First-principles data

−1% strained surface of H<sub>3</sub>C–Si–CH<sub>2</sub>–Si–NH<sub>2</sub> dimers | Quantum ESPRESSO (PBE, equivalent core) | 2p core-level shift (CLS) of the left silicon atom 0.69 eV | Si 2p binding energy shift of the right atom 0.79 eV
Si: silicon with 1 F, 1 Sb and 1 Si added, structure 49f7c3 | Our DFT code (PBEsol) | E<sub>rel</sub> (start = 0) 0.53 eV
SiC: 4H-SiC with 1 Al and 2 C added, and 2 Si removed, in charge state −1, structure e191fc | Our DFT code (PBEsol) | E<sub>rel</sub> (start = 0) -4.54 eV
rhombohedral LiCa<sub>3</sub>SbO<sub>6</sub> (R-3c, No. 167) | r2SCAN meta-GGA | net spin moment 0.00 μB per atom
rhombohedral Ga<sub>2</sub>TeSe (R3m, No. 160) | rev-vdW-DF2 | volume 28.0 Å³ per atom
tetragonal LaCuSnSb (P4/nmm, No. 129) | GGA-PBEsol | net spin moment 0.00 μB per atom
tetragonal ThPtGe<sub>3</sub> (I4mm, No. 107), (100) slab | r²SCAN+rVV10 | work function 4.13 eV
monoclinic IrSi<sub>2</sub> (C2/m, No. 12) | r2SCAN meta-GGA | formation energy -0.55 eV per atom
A15 W | GGA-PBE | crystal density 18.63 g/cm3 | decomposition energy (negative if stable) 90 meV per atom | cohesive energy 8.31 eV per atom | DOS at E<sub>F</sub> 0.34 per eV per atom; vs experiment: density = 19.1 g/cm³ (β (A15, Cr3Si type), pycnometric); W (Im-3m): cohesive energy = 849.4 kJ/mol (atomisation enthalpy)
rhombohedral Ca<sub>2</sub>ScNbO<sub>6</sub> (R3, No. 146) | r2SCAN meta-GGA | formation energy -3.41 eV per atom
Cl|Si1Ge2Si1|H at +3% strain with 4×10¹² electrons per cm² | Our DFT code (LDA, charged gate) | Stark shift of the band gap -8 meV | gate bias voltage -0.545 V | capacitance-equivalent thickness t<sub>CET</sub> 2.11 nm
PbCu2SiS4 (Pmn21) | r²SCAN+rVV10 | maximum eigenvalue of the hole effective-mass tensor 1.26 m_e | splitting between the top two valence bands at the VBM 0.00 eV | minimum energy separation to the next conduction band for states near the CBM 0.00 eV | smallest separation ΔE<sub>min</sub> to the next band for near-edge hole states 0.00 eV | energy of the lowest opposite-spin conduction state above the conduction band minimum 0.00 eV | magnitude of the exchange splitting of the valence band edge 0.00 eV
trigonal HgAsO<sub>3</sub> (P-31m, No. 162), (0001) slab | r²SCAN+rVV10 | semilocal IP 6.44 eV | EA (semi-local DFT) 4.56 eV
10^20.37 cm⁻³ Ga-doped Si after growth at 1200 °C in 10^0 bar of hydrogen followed by an anneal at 600 °C | VASP (PBEsol with hybrid band edges) (remark: in holes, at the solubility limit) | doping limit in cm⁻³ (log10) 20.04
cubic ZrW<sub>2</sub> (Fd-3m, No. 227) | r2SCAN meta-GGA | crystal density 13.71 g/cm3 | decomposition energy (negative if stable) -135 meV per atom | cohesive energy 7.34 eV per atom | DOS at E<sub>F</sub> 0.39 per eV per atom; vs experiment: density = 14.31 g/cm³ (Cu2Mg type)
orthorhombic ThZr<sub>3</sub>Sb (Cmcm, No. 63) | r²SCAN+rVV10 | net spin moment 0.00 μB per atom